A Ti–Si defect pair (Ti_Si–Si_N) in beta-Si3N4 (space group P63/m, No. 176) (charge 0, spin 1/2, on the N site with 3 Si at a mean 1.73 Å, about Cs symmetry, nucleus: Si with 4 N at 1.71 to 1.75 Å, 3.62 Å from the atom with the most spin, mean of 2 alike) was studied in HSE06, where its net spin on the atom (in its Voronoi cell) equals 0.002 electrons, its net s spin on the atom (in its PAW sphere) equals 0.001 electrons and its net p spin on the atom (in its PAW sphere) equals 0.001 electrons. Ba on Zr's site in monoclinic ZrO2 (space group P21/c) (charge -1, spin 1/2, about C1 symmetry, nucleus: Zr with 7 O at 2.05 to 2.23 Å, 2.19 Å from the atom with the most spin) was studied in HSE06 (remark: this charge is never the stable one; the isotropic part is numerically unsure by about 3 MHz; the isotropic part lacks core polarization), where its isotropic ⁹¹Zr hyperfine coupling a equals 5.88 MHz. Within transition-state theory with Eckart tunneling on PW6B95-D3(BJ)//ωB97X-D3(BJ), the protonolysis reaction AlH(CH3)I(g) + HI(g) → AlHI2(g) + CH4(g) (remark: the same calculation in ωB97M-V missed its lab check on rates) is found to have a log10 of the rate constant in cm³ molecule⁻¹ s⁻¹ (100 °C, high-pressure limit) of -15.2, a log10 of the rate constant in cm³ molecule⁻¹ s⁻¹ (200 °C, high-pressure limit) of -14.9, a log10 of the rate constant in cm³ molecule⁻¹ s⁻¹ (300 °C, high-pressure limit) of -14.6 and a log10 of the rate constant in cm³ molecule⁻¹ s⁻¹ (400 °C, high-pressure limit) of -14.4. Substitutional Pd (Pd_C) in diamond (C) (charge 0, spin 1, about C3v symmetry, nucleus: C with 3 C at 1.48 to 1.51 Å and 1 Pd at 1.86 Å, 1.86 Å from the atom with the most spin, mean of 3 alike) was studied in r2SCAN on HSE06 geometries (remark: in a test radical the isotropic part was over 25% off the all-electron value), where its isotropic ¹³C hyperfine coupling a equals 31.0 MHz and its axial ¹³C hyperfine coupling b (A∥ = a + 2b) equals 20.7 MHz. Within r2SCAN, Be_i migration in hexagonal HfB2 (space group P6/mmm, No. 191) (remark: not checked against measurements) is found to have a migration barrier (within the (001) plane) of 1.54 eV, a upper bound on the migration barrier (in all three dimensions) of 1.76 eV, an energy of the true interstitial above the lowest form, where it takes a host atom's site of 0.37 eV and a migration barrier as a true interstitial, never resting on a host atom's site of 1.17 eV. Within r2SCAN ΔSCF on r2SCAN+rVV10 geometries, an O atom (bonded to Ru; one of 3 alike) of intact adsorbed RuO4 on aminated monoclinic HfO2(001), with 3.8 bridging NH2 and 3.8 bridging OH per nm² (coverage 0.95 per nm²) (remark: not checked against measurements; the surface is metastable, as it has a lower form; less sure, as electrons probably drifted into a level that the hole pulls down) is found to have a core-level O 1s binding-energy shift (relative to O bonded to Ru in gaseous RuO4) of -2.84 eV and a final-state (screening) part of the O 1s shift (relative to O bonded to Ru in gaseous RuO4) of -2.53 eV. Within HSE06, F on O's site next to a vacancy of Si in ZrSiO4 (space group I41/amd) (charge 0, spin 1/2, about Cs symmetry, nucleus: Si with 4 O at 1.62 to 1.64 Å, 3.38 Å from the atom with the most spin) (remark: the isotropic part lacks core polarization) is found to have a principal ²⁹Si hyperfine value (smallest in size) of 0.51 MHz, a principal ²⁹Si hyperfine value (middle in size) of -0.57 MHz and a principal ²⁹Si hyperfine value (largest in size) of 0.62 MHz. Within LAK with a full core hole on r2SCAN geometries, an O atom (of a hydroxyl; neighbours Ga at 1.92 Å (which has 4 O), Zn at 2.01 Å (4 O), Zn at 2.28 Å (5 O); H at 1.025 Å; 1.02 Å from the defect) at interstitial H (charge +1; as a hydroxyl; nearest metals Ga at 2.2 Å, Ga at 2.4 Å, Zn at 2.5 Å, Zn at 2.7 Å and Zn at 2.9 Å) in amorphous Ga-Zn-O with Ga:Zn = 1:2 (broadening of 1 eV, energy axis shifted so the ZnO peak matches experiment) (remark: not checked against measurements; a learned potential made the glass) is found to have a peak cross-section of the O K-edge absorption (the only peak) of 1.30 Mb. Within r2SCAN, an O atom (bonded to 2 In and 1 Zn; 3.17 Å from the defect) at interstitial H (charge +1; as a hydroxyl; nearest metals In at 2.6 Å, In at 2.7 Å, In at 2.8 Å, Zn at 3.0 Å and In at 3.1 Å) in amorphous In-Zn-O with In:Zn = 1:1 (remark: not checked against measurements; a learned potential made the glass; without the cell's charged background, about 0.2 eV higher per unit of positive charge; with the core hole its sign may differ) is found to have an initial-state O 1s binding-energy shift (relative to its element's mean in the defect-free film) of -0.14 eV and an initial-state O 1s binding-energy shift (relative to the same atom without the defect) of 0.01 eV. Within HISS, Ti on Ga's site in zinc-blende GaP (space group F-43m) (net spin 1 μB at charge 0 and 2 μB at charge -1) (remark: such values missed their lab check) is found to have a vertical emission energy if radiative (electron capture at charge 0) of 0.78 eV, a vertical photoionization energy (electron release from charge -1) of 1.02 eV, a vertical emission energy if radiative (hole capture at charge -1) of 1.52 eV and a vertical photoionization energy (hole release from charge 0) of 1.76 eV. Within CCSD(T)//ωB97X-D3(BJ), the gas-phase dissociative ionization e⁻ + SnMe3(NMe2) → SnMe3⁺ + NMe2 + 2 e⁻ (remark: not checked against measurements) is found to have a thermochemical threshold energy at 0 K of 9.19 eV. Within LAK on r2SCAN geometries, an O atom (neighbours In at 2.05 Å (which has 4 O), In at 2.11 Å (5 O), In at 2.23 Å (5 O); 2.37 Å from the defect) at an O vacancy holding one H (charge -1; as H on metal; the missing O was bonded to 4 In; nearest metals In at 1.7 Å, In at 1.9 Å, In at 2.6 Å, In at 2.6 Å and In at 4.0 Å) in In-Ga-Zn oxide (amorphous, 10:1:1 metal atomic ratio) (remark: such values missed their lab check; a learned potential made the glass; it may ionize in a larger cell; metals trap two of the electrons, and in HSE06 such forms are almost never as stable as charge +1) is found to have a quadrupole coupling C_Q of ¹⁷O of 5.50 MHz and a field-gradient asymmetry η of 0.67. Within HSE06, an N vacancy with added O near the interface of Si3N4 on the polar faces of Al0.25Ga0.75N (a-Si3N4/Al0.25Ga0.75N(000-1) N-face, interface 2, 1.4 Å into the a-Si3N4) (remark: one site in one model) is found to have a net spin moment (charge state +1) of 0.00 μB, a length of the O atom's shortest bond, to Si (charge state +1) of 1.618 Å and an intrinsic atomic orbital (IAO) charge of the O atom (charge state +1) of -0.88 e. Within r2SCAN on r2SCAN+rVV10 geometries, the reaction Si-O + H2S → Si-SH + H-O of one molecule with one Si-O bond in amorphous silicon oxycarbide with 9% C and no H (modelled as Si42C10O64) (lowest found in a search over such bonds) (remark: the same calculation in r2SCAN+rVV10 missed its lab check on reaction energies; the glass is a bond-switching model) is found to have a reaction energy (from the free gas and the empty glass, negative if favourable) of -0.63 eV. A N–Y defect pair (N_i–Y_Al) in AlN (charge +2, spin 1/2, about C1 symmetry, nucleus: Y with 6 N at 2.11 to 3.10 Å, part of the defect, 2.35 Å from the atom with the most spin) was studied in DD-PBE0 on HSE06 geometries, where its net spin on the atom (in its Voronoi cell) equals 0.008 electrons. Within HSE06, Cu at the Mg position (Cu_Mg) in MgO (charge 0, spin 1/2, about D4h symmetry, nucleus: Cu with 6 O at 2.03 to 2.16 Å, part of the defect and with the most spin) (remark: not checked against measurements) is found to have a quadrupole coupling eQVzz/h of ⁶³Cu of -145 MHz and a field-gradient asymmetry η of 0.00. Within r2SCAN, nitrogen trapped by the carbon vacancy in cubic NbC (space group Fm-3m, No. 225) (N at a site neighboring 6 Nb) is found to have a vibrational energy ħω of N in the fixed host (lowest of three modes) of 50 meV, a vibrational energy ħω of N in the fixed host (middle of three modes) of 50 meV and a vibrational energy ħω of N in the fixed host (highest of three modes) of 50 meV. Within r2SCAN+rVV10, the reaction O-GeCl3* + Sb(SiMe3)3 → O-GeCl2(Sb(SiMe3)2)* + SiMe3Cl (ligand swap with a co-reactant; following O-H* + GeCl4 → O-GeCl3* + HCl; the grafted Ge is bonded to one O of the surface) on low-cristobalite SiO2(101) with 4.9 single silanol groups per square nanometre (surface cell area 1.63 nm²) (remark: not checked against measurements; that state lies past the path's highest saddle) is found to have an adsorption energy before reaction (negative if bound) of -1.00 eV. Within r2SCAN, an O atom (bonded to 3 Zn; to 4 Zn without the defect; 2.07 Å from the defect) at an O vacancy (charge +2; the missing O was bonded to 4 Zn; nearest metals Zn at 1.8 Å, Zn at 1.9 Å, Zn at 2.0 Å, Zn at 2.1 Å and Zn at 3.0 Å) in amorphous In-Zn-O with In:Zn = 1:3 (remark: such values missed their lab check; a learned potential made the glass) is found to have a quadrupole coupling C_Q of ¹⁷O of 3.65 MHz and a field-gradient asymmetry η of 0.82. an Al vacancy near the pseudomorphic Al0.25Ga0.75N/GaN(0001) interface (6.1 Å from interface 2 into the Al0.25Ga0.75N facing the N-polar (000-1) face of GaN, bonded to 4 N) was studied in r2SCAN (remark: one site in one model; the same calculation in HSE06 missed its lab check), where its effective correlation energy U (charge -1) equals 0.40 eV and its effective correlation energy U (charge -2) equals 0.30 eV. Si-Si bond cleavage in Si(SiH3)F2-SiH3 (a cluster model of silicon) by OH⁻ in aqueous solution (6 extra explicit H2O, [etchant] = 1 M, associative pathway) was studied in PBE0-D3(BJ)/SMD//B3LYP-D4 (remark: this method missed its lab check), where its Gibbs energy of the reactant complex relative to the separated reactants (25 °C) equals 27.7 kJ/mol, its Gibbs energy of the first intermediate relative to the separated reactants (adduct, 25 °C) equals -46.5 kJ/mol, its Gibbs energy of the second intermediate relative to the separated reactants (with the bond broken and a new group on the center, 25 °C) equals -9.5 kJ/mol, its Gibbs energy of the third transition state relative to the separated reactants (2 H transfers, 25 °C) equals -15.2 kJ/mol and its Gibbs energy of the product complex relative to the separated reactants (25 °C) equals -140.0 kJ/mol. Within r2SCAN-D4/SMD//B3LYP-D4 with no outer waters, the aqueous equilibrium [Ag(C2H8N2)(H2O)2]⁺ + C2H8N2 ⇌ [Ag(C2H8N2)2]⁺ + 2 H2O (ligand, in any protonation state: ethylenediamine) (remark: the same calculation in ωB97M-V/SMD missed its lab check; the method's mean absolute error on like measurements is 10.1 log units) is found to have a log10 of the binding constant at 25 °C of 7.1. Co substituting for Al at the Σ7 (321)[-111] symmetric tilt grain boundary in CsCl-type RuAl (1.0 solute atoms per nm²) was studied in r2SCAN (remark: not checked against measurements), where its segregation energy from the same sort of site in bulk RuAl (negative if bound) (most stable site) equals -0.22 eV. Within LAK on r2SCAN geometries, 3C-SiC (F-43m) containing 1.5×10²¹ cm⁻³ of substitutional S_C (3.12% of the C sublattice) (periodically doped with neutral impurities, r2SCAN cell parameters from before doping, excluding SOC) (remark: the same calculation in HSE06 missed its lab check) is found to have a computed change in the band gap (undoped host with as many electrons in jellium) of -0.103 eV, an optical effective mass (undoped host with as many electrons in jellium) of 0.414 m_e and a unscreened plasma energy (undoped host with as many electrons in jellium) of 3.17 eV.